Formula  Symmetry  Functional  Theoretical minimum direct energy gap [eV]  Theoretical E$_{g}$ (with SOC) [eV]
Sr$_{5}$Sn$_{2}$As$_{6}$  Pbam  r2SCAN+rVV10  0.44  0.38
BaZnSnF$_{6}$  P3  DFT (r2SCAN)  4.94  4.61